First-principles data

formula, symmetry, case, lab value, functional, remark, result
tetragonal RuNb, -, +0.5% uniaxial strain along [110], -, r2SCAN, -, "near-Fermi-level density of states (DOS, window half-width ≈ 0.2 eV) 1.069 states/eV per atom; ⟨v_F⟩ 4.953 10⁵ m/s"
tetragonal PdTaGe, P4/nmm, -, -, LDA, doubtful: it includes the strain energy of another functional's geometry, enthalpy of formation -0.2 eV atom⁻¹
trigonal ordered Ga0.75Al0.25Te0.125Se0.875, P3m1, at 2 GPa, -, r2SCAN+D3(BJ), -, lattice parameter a 3.751 Å; lattice parameter c 31.38 Å; crystal density 5.006 g/cc; average distance from each atom to its closest neighbor 2.443 Å; min. Se–1NN distance 2.431 Å; longest Se–X distance (X = first-shell neighbor) 2.457 Å
orthorhombic Y2O3 (yttrium(III) oxide), Pbcn, -, "Y2O3 (Ia-3): electronic permittivity = 3.7 (square of refractive index), refractive index = 1.92 (average index)", PBE, -, "wavenumber of the lowest-lying optical phonon at the Brillouin zone centre (negative if imaginary) 93.80 cm^-1; orientationally averaged electronic relative permittivity ε_r,∞ 4.293; polarization-averaged long-wavelength refractive index 2.072"
monoclinic TaPb2BiO6, C2/m, -, -, r2SCAN, -, crystal density 9.921 g/cc; average distance from each atom to its closest neighbor 2.133 Å; lattice parameter a 10.12 Å; unit-cell parameter b 5.892 Å; lattice parameter c 6.127 Å; interaxial angle β in the conventional cell 124.4 degrees
CdZnTe2, P3m1, "-2.4% biaxial strain in the (0001) plane, other dimensions held", -, PBE, -, strain energy 11.24 meV/atom; direction-averaged in-plane stress σ_ip (positive for tension) -2.392 GPa
hexagonal SbB3N4, P-6m2, -, -, r2SCAN+rVV10, doubtful: it includes the strain energy of another functional's geometry, enthalpy of formation 1.1 eV atom⁻¹
orthorhombic Co2Fe3, Fmmm, +2% biaxial strain in the (100) plane, -, PBEsol, -, longest Fe–X distance (X = first-shell neighbor) 2.447 Å; out-of-plane strain ε_⊥ for the (100) orientation -2.338 %
rhombohedral Co17Er2B3, R-3m, -, -, PBE, -, enthalpy of formation -0.1 eV atom⁻¹
orthorhombic AgCoGe2, Pmn21, -, -, PET-OMat-S (machine-learned potential), -, wavenumber of the lowest-lying optical phonon at the Brillouin zone centre (negative if imaginary) 39.25 cm^-1
trigonal ordered W0.5Mo0.5S0.5Se1.5, P3m1, "+3% biaxial strain in the (0001) plane, other dimensions held", -, vdW-DF-C09, doubtful: the gap is so narrow that the bands may be inverted, CBM effective mass 0.66 m0
tetragonal BaTiO3, P4mm, "+1% biaxial strain in the (001) plane, other dimensions held", "unstrained BaTiO3 (P4mm): band gap = 3.05 eV (ceramic, 298 K)", PBEsol+U, -, computed E_g 2.0 eV
monoclinic BiSbS3, Cm, on the lattice of BiSbSe3, -, PBE+D3(BJ), -, CBM effective mass 0.28 m0
monoclinic Sn4Ni4AuAg, Pm, -2.4% uniaxial strain along [010], -, LDA, -, lattice parameter a 5.266 Å; unit-cell parameter b 4.112 Å; lattice parameter c 7.407 Å; crystal density 10.50 g/cc; average distance from each atom to its closest neighbor 2.541 Å; min. Ni–1NN distance 2.446 Å
monoclinic ordered W0.5Mo0.5S1.5Se0.5, Cm, "+3% biaxial strain in the (100) plane, other dimensions held", -, PBE+D3(BJ), -, hole effective mass m_h* harmonically averaged over directions 0.663 m0; strain energy 25.93 meV/atom; direction-averaged in-plane stress σ_ip (positive for tension) 7.489 GPa
Hf3SnSe8, P-3m1, -, -, PBE+D3(BJ), -, computed E_g 0.3 eV